First-principles data

Calculations on ZnGeS2 (space group #166) with DFT-LDA yield a mean density of states in a window of roughly ±0.2 eV centred on E_F of 0.114 states/eV per atom. Calculations on Gd2PbGe2 (space group P4/mbm) with PBE+U yield a formation energy per atom of -0.6 eV per atom.